DFT results

r2SCAN+rVV10 run on F-43m GaP(110) on I-42d ZnGeP2(110) finished: work of separation = 2.06 J m-2, minimum interfacial distance = 2.32 Å, interface dipole = -0.0729 eV